Simulation summary

* 4H-SiC in P63mc, As on Si's site next to vanadium (V, which isn't a vacancy) on Si's site, on the hexagonal site of Si and the quasi-cubic site of Si, net spin 0 μB at charge +2 and 1 μB at charge +1: HISS (remark: the pair isn't bound at some charges) generalised configuration coordinate offset ΔQ between the +2 and +1 charge states 0.66 amu^½ Å, maximum displacement of any atom between the q = +2 and q = +1 geometries 0.07 Å
* alpha-quartz SiO$_2$, v$_{O}$–C$_{Si}$ complex, net magnetization 1 μB (q = -1), 0 μB (q = -2): HISS (remark: it has rearranged away from the named sites) generalised configuration coordinate offset ΔQ between the -1 and -2 charge states 3.22 amu^½ Å, maximum displacement of any atom between the q = -1 and q = -2 geometries 0.27 Å